First-principles data

Task: estimate the GGA-PBEsol result for SrZnSb (strontium zinc antimonide) (P63/mmc, hexagonal).
Answer: elastic constant C33 59.10 GPa, elastic constant C44 29.94 GPa, direction-averaged Drude plasma frequency 4.021 eV, free-carrier plasma energy in the ab plane 4.577 eV, free-carrier plasma energy in the c direction 2.572 eV and direction-averaged ρλ 18.55 10⁻¹⁶ Ω m²

Q: What does DD-RSH-CAM give for Mg3HgS4 (P-43m)?
A: The theoretical smallest valence-to-conduction band gap at the same k-point is 3.566 eV.

Q: What does GGA-PBEsol give for HfTiSi2 (Amm2)?
A: The theoretical electronic band gap is 0.00 eV.

Q: What does r²SCAN give for Pb2MgSnSe4 (lead magnesium tin selenide) (P2/m, monoclinic) (uniaxial strain ε = +1.5% along [010])?
A: The lattice parameter a is 7.282 angstrom, the b-axis length is 4.280 angstrom, the c lattice constant is 7.331 angstrom, the crystallographic density Dx is 6.734 g/cc, the mean nearest-neighbour (NN) spacing is 2.918 angstrom and the shortest Se–neighbor distance in the first coordination shell is 2.825 angstrom.

Task: estimate the HSEsol result for intermetallic Sr2CuZn (R3m, rhombohedral) (uniaxially strained by +3.6% along [11-20], zero transverse strain).
Answer: N(E) within ~0.2 eV of EF 0.591 states/eV per atom and mean magnitude of the group velocity on the Fermi surface 5.808 10⁵ m/s

Task: estimate the N12 result for intermetallic W2Mo3 (I4/mmm, tetragonal).
Answer: N(E) within ~0.2 eV of EF 0.548 states/eV per atom

Q: What does GGA-PBEsol give for BaPtZn2Si (barium platinum zinc silicide) (I4mm, tetragonal) (remark: without LO-TO splitting)?
A: The top zone-centre optical mode is 312 cm-1.

Task: estimate the HSE result for K3SbTe3 (R3m, rhombohedral).
Answer: theoretical electronic band gap 1.58 eV